1. wurtzite aluminum nitride (space group P63mc, no. 186), Al-on-N antisite defect, charge -1, spin 1/2, about Cs symmetry, nucleus: Al with 3 N at 1.91 to 1.92 Å and 1 Al at 2.27 Å, 2.27 Å from the atom with the most spin: HSE06 (remark: the isotropic part lacks core polarization) aluminum-27 A-tensor principal value closest to zero -22.8 MHz, intermediate-magnitude principal value of the ²⁷Al hyperfine tensor -23.4 MHz, principal ²⁷Al hyperfine coupling of largest magnitude -26.4 MHz
2. α-aluminum oxide (space group R-3c, no. 167), N-for-O substitution next to a N-for-O substitution, charge +1, spin 1/2, about C1 symmetry, nucleus: Al with 5 O at 1.84 to 1.99 Å and 1 N at 1.93 Å, 1.93 Å from the atom with the most spin: HSE06 (remark: the isotropic part lacks core polarization) aluminum-27 A-tensor principal value closest to zero -10.4 MHz, intermediate-magnitude principal value of the ²⁷Al hyperfine tensor -14.5 MHz, principal ²⁷Al hyperfine coupling of largest magnitude -15.1 MHz